Calculated properties

| formula | space group | method | cell volume per atom [Å^3/atom] |
|---|---|---|---|
| NbSF2 | No. 123 | PBE | 20.1 |